* tetragonal ZnBeTe₂ (I4̄2d): r2SCAN shifted to the HSE06 gap + SOC n(0) 2.68, high-frequency dielectric constant 7.19, refractive index n (λ = 589 nm) 2.88, optical birefringence (λ → ∞) 0.027, optical birefringence at 589 nm 0.035, absorption threshold for vertical transitions at α = 1 μm⁻¹ 3.17 eV
* C7H6K3N3O4PbS3 (P21/m): r2SCAN shifted to the HSE06 gap + SOC n(0) 1.77, high-frequency dielectric constant 3.14, refractive index n (λ = 589 nm) 1.82, optical birefringence (λ → ∞) 0.252, optical birefringence at 589 nm 0.284, constringence 23
* orthorhombic rubidium cyanate (Ima2): r2SCAN shifted to the HSE06 gap n(0) 1.58, high-frequency dielectric constant 2.49, refractive index n (λ = 589 nm) 1.59, optical birefringence (λ → ∞) 0.175, optical birefringence at 589 nm 0.185, constringence 55
* cubic K₂PrIO₆ (Fm3̄m): r2SCAN shifted to the HSE06 gap (remark: 4f levels left out) n(0) 1.81, high-frequency dielectric constant 3.28, refractive index n (λ = 589 nm) 1.84, constringence 43, absorption threshold for vertical transitions at α = 1 μm⁻¹ 5.25 eV, theoretical E_onset − E_g 1.02 eV